DFT results

Formula & Symmetry & Case & Theory & Density of states N(E) averaged over approximately E$_F$ ± 0.2 eV [states/eV per atom] & Spin polarisation in the vicinity of the Fermi level [%] & Maximum local spin moment [Bohr magnetons] \\
\hline
RuCoPbO$_6$ & P312, trigonal & under 4 GPa & LDA+U & 0.599 & 23.95 & 0.623 \\